Simulation summary

| compound | space group | case | method | defect formation enthalpy ΔH_f [eV] |
|---|---|---|---|---|
| ScZr2CN2 | P3m1 | neutral Zr vacancy (next to 3 C and 3 N), 24-atom cell, from the pure elements | MACE-MPA-0 (machine-learned potential) | 6.07 |
| CdS3Se3Zn5 | P3m1, #156 | neutral Zn vacancy (VZn) (site 3 of 5), 36-atom host supercell, chemical potentials taken from the elemental phases | PET-OMat-S (machine-learned potential) | 3.61 |